r²SCAN+rVV10 predicts that I4/mmm In(110) on I-43d Y2C3(110) has a work of separation per unit area of 1.77 J m⁻², a minimum atom–atom distance between film and substrate of 2.38 angstrom and a junction contact potential of 0.973 eV. r²SCAN+rVV10 gives tetragonal TiAlN$_2$ (001) [rock salt (100)] on a polar orthorhombic ZrO$_2$ (110) substrate (remark: this method failed a lab check: work of separation) a work of separation per unit area of 2.02 J m⁻².